When tetragonal (P42/nmc) ZrO2 with Ga on 3.12% of the cation sites and Ta on 3.12% of the cation sites (stress-free, one quasi-random Zr30GaTaO64 cell) is calculated with HSE06 (remark: the same calculation in r2SCAN+rVV10 missed its lab check; linear only in small fields), the mean static permittivity (at fixed strain) is 65.0, the lowest principal static permittivity (at fixed strain) is 18.5, the middle principal static permittivity (at fixed strain) is 82.4 and the highest principal static permittivity (at fixed strain) is 94.0.